When gaseous Ti(OMe)3(OSiMe3) (name: trimethoxo(trimethylsiloxo)titanium) is calculated with ωB97X-D3(BJ), the distance from the Ti centre to the nearest ligand O atom is 1.791 angstrom, the maximum Ti–O distance (central atom to ligand) is 1.807 angstrom, the narrowest O–Ti–O angle is 108 degrees and the ∠(O–Ti–O)_max is 111 degrees.